First-principles data

crystal; symmetry; functional; result
NiAsSe; P2₁3; DFT-r2SCAN; "unscreened intraband plasma energy 3.56 eV; lowest-energy plasmon 21.17 eV; solar absorptance at zero transmittance 47 %; luminous transmittance of a 10 nm thick film 24 %; interband ε_2 averaged over 800–2500 nm 25"
Rh₃Si₄; Pnma; DFT-r2SCAN; "unscreened intraband plasma energy 3.25 eV; lowest unscreened intraband plasma energy over electric-field directions 1.95 eV; lowest-energy plasmon 20.99 eV; solar absorptance at zero transmittance 55 %; luminous transmittance of a 10 nm thick film 25 %; spectral width of the hyperbolic regime 0.04 eV"
Y₄NiZn; F4̄3m; DFT-r2SCAN; "unscreened intraband plasma energy 1.71 eV; lowest-energy plasmon 12.68 eV; solar absorptance at zero transmittance 42 %; luminous transmittance of a 10 nm thick film 22 %; interband ε_2 averaged over 800–2500 nm 35"
Ti₃WGa₂; P4/mmm; DFT-r2SCAN; "unscreened intraband plasma energy 2.83 eV; lowest unscreened intraband plasma energy over electric-field directions 1.80 eV; lowest-energy plasmon 18.97 eV; solar absorptance at zero transmittance 45 %; luminous transmittance of a 10 nm thick film 17 %; spectral width of the hyperbolic regime 0.00 eV"
CaIr₃Si₂; Imma; DFT-r2SCAN; "unscreened intraband plasma energy 4.50 eV; lowest unscreened intraband plasma energy over electric-field directions 2.41 eV; −ε_1/ε_2 at 633 nm 0.05; solar absorptance at zero transmittance 43 %; luminous transmittance of a 10 nm thick film 39 %; interband ε_2 averaged over 800–2500 nm 26"
TaW₃; P4/mmm; DFT-r2SCAN; "unscreened intraband plasma energy 6.74 eV; lowest unscreened intraband plasma energy over electric-field directions 6.69 eV; −ε_1/ε_2 at 633 nm 0.15; solar absorptance at zero transmittance 37 %; luminous transmittance of a 10 nm thick film 21 %; spectral width of the hyperbolic regime 0.00 eV"
Rh₄Ge₃As; Pm; DFT-r2SCAN; "unscreened intraband plasma energy 3.44 eV; lowest unscreened intraband plasma energy over electric-field directions 1.74 eV; lowest-energy plasmon 20.17 eV; solar absorptance at zero transmittance 51 %; luminous transmittance of a 10 nm thick film 20 %; spectral width of the hyperbolic regime 0.22 eV"
Ta₄VRu₃; P4/mmm; DFT-r2SCAN; "unscreened intraband plasma energy 3.89 eV; lowest unscreened intraband plasma energy over electric-field directions 3.70 eV; lowest-energy plasmon 16.20 eV; solar absorptance at zero transmittance 39 %; luminous transmittance of a 10 nm thick film 14 %; spectral width of the hyperbolic regime 0.00 eV"
Mg₉In₂Ga; P4/mmm; DFT-r2SCAN; "unscreened intraband plasma energy 7.52 eV; lowest unscreened intraband plasma energy over electric-field directions 7.43 eV; lowest-energy plasmon 11.65 eV; −ε_1/ε_2 at 633 nm 1.7; solar absorptance at zero transmittance 17 %; luminous transmittance of a 10 nm thick film 19 %"
La2NiCuZn4; Amm2; DFT-r2SCAN; "unscreened intraband plasma energy 3.39 eV; lowest unscreened intraband plasma energy over electric-field directions 2.65 eV; lowest-energy plasmon 12.55 eV; −ε_1/ε_2 at 633 nm 0.05; solar absorptance at zero transmittance 39 %; luminous transmittance of a 10 nm thick film 18 %"
YAg₂SnSe₄; P2/m; DFT-r2SCAN; "unscreened intraband plasma energy 3.16 eV; lowest unscreened intraband plasma energy over electric-field directions 2.58 eV; lowest-energy plasmon 14.78 eV; threshold photon energy ħω_ib for interband absorption 0.68 eV; solar absorptance at zero transmittance 67 %; luminous transmittance of a 10 nm thick film 56 %"
LaPtAu₄; R3m; DFT-r2SCAN; "unscreened intraband plasma energy 3.97 eV; lowest unscreened intraband plasma energy over electric-field directions 3.34 eV; lowest-energy plasmon 9.84 eV; −ε_1/ε_2 at 633 nm 0.16; solar absorptance at zero transmittance 44 %; luminous transmittance of a 10 nm thick film 26 %"
Cu3MgTe4; P-43m; DFT-r2SCAN; "unscreened intraband plasma energy 3.97 eV; lowest-energy plasmon 2.25 eV; width of the transparent region above the plasmon frequency 0.00 eV; −ε_1/ε_2 at 633 nm 1.5; solar absorptance at zero transmittance 41 %; luminous transmittance of a 10 nm thick film 87 %"
Pd₃Sn₂Ge; P2₁/m; DFT-r2SCAN; "unscreened intraband plasma energy 4.77 eV; lowest unscreened intraband plasma energy over electric-field directions 3.31 eV; lowest-energy plasmon 15.38 eV; −ε_1/ε_2 at 633 nm 0.34; solar absorptance at zero transmittance 34 %; luminous transmittance of a 10 nm thick film 20 %"
Sc₂Hf₃Zn₂; R3m; DFT-r2SCAN; "unscreened intraband plasma energy 2.13 eV; lowest unscreened intraband plasma energy over electric-field directions 2.07 eV; lowest-energy plasmon 14.83 eV; solar absorptance at zero transmittance 43 %; luminous transmittance of a 10 nm thick film 18 %; spectral width of the hyperbolic regime 0.00 eV"
Pd₅AuBi₂; Pmma; DFT-r2SCAN; "unscreened intraband plasma energy 4.47 eV; lowest unscreened intraband plasma energy over electric-field directions 3.55 eV; −ε_1/ε_2 at 633 nm 0.12; solar absorptance at zero transmittance 39 %; luminous transmittance of a 10 nm thick film 24 %; spectral width of the hyperbolic regime 0.00 eV"
Mg₈IrCu₂; C2/m; DFT-r2SCAN; "unscreened intraband plasma energy 5.45 eV; lowest unscreened intraband plasma energy over electric-field directions 4.63 eV; lowest-energy plasmon 12.31 eV; −ε_1/ε_2 at 633 nm 0.68; solar absorptance at zero transmittance 25 %; luminous transmittance of a 10 nm thick film 23 %"
Ir₃Zn₄; P6₃/m; DFT-r2SCAN; "unscreened intraband plasma energy 3.55 eV; lowest unscreened intraband plasma energy over electric-field directions 3.09 eV; lowest-energy plasmon 16.76 eV; −ε_1/ε_2 at 633 nm 0.02; solar absorptance at zero transmittance 39 %; luminous transmittance of a 10 nm thick film 16 %"
Nb₅Se₄; I4/m; DFT-r2SCAN; "unscreened intraband plasma energy 3.10 eV; lowest unscreened intraband plasma energy over electric-field directions 2.77 eV; lowest-energy plasmon 21.89 eV; solar absorptance at zero transmittance 44 %; luminous transmittance of a 10 nm thick film 26 %; spectral width of the hyperbolic regime 0.00 eV"
AgSnTe2; R-3m; r²SCAN+rVV10; "unscreened intraband plasma energy 4.74 eV; lowest unscreened intraband plasma energy over electric-field directions 4.55 eV; lowest-energy plasmon 6.41 eV; solar absorptance at zero transmittance 48 %; luminous transmittance of a 10 nm thick film 34 %; spectral width of the hyperbolic regime 0.00 eV"
Ru₂MoGa; P4/mmm; DFT-r2SCAN; "unscreened intraband plasma energy 5.76 eV; lowest unscreened intraband plasma energy over electric-field directions 2.59 eV; lowest-energy plasmon 18.38 eV; solar absorptance at zero transmittance 40 %; luminous transmittance of a 10 nm thick film 14 %; spectral width of the hyperbolic regime 0.23 eV"
ScHf₂ZrAs₄; P2/m; DFT-r2SCAN; "unscreened intraband plasma energy 5.12 eV; lowest unscreened intraband plasma energy over electric-field directions 4.89 eV; lowest-energy plasmon 18.90 eV; solar absorptance at zero transmittance 48 %; luminous transmittance of a 10 nm thick film 42 %; spectral width of the hyperbolic regime 0.00 eV"
Pt₃Cu₅; C2/m; DFT-r2SCAN; "unscreened intraband plasma energy 5.87 eV; −ε_1/ε_2 at 633 nm 0.49; solar absorptance at zero transmittance 32 %; luminous transmittance of a 10 nm thick film 25 %; spectral width of the hyperbolic regime 0.00 eV; interband ε_2 averaged over 800–2500 nm 33"
YMg₃Pt₂; C2/m; DFT-r2SCAN; "unscreened intraband plasma energy 4.03 eV; lowest unscreened intraband plasma energy over electric-field directions 3.06 eV; lowest-energy plasmon 11.39 eV; −ε_1/ε_2 at 633 nm 0.62; solar absorptance at zero transmittance 33 %; luminous transmittance of a 10 nm thick film 33 %"